Simulation summary

Task: estimate the G₀W₀@r2SCAN result for zinc aluminate spinel in Fd-3m.
Answer: offset of the lowest direct bandgap above the fundamental bandgap in one-shot GW before excitonic corrections 0.02 eV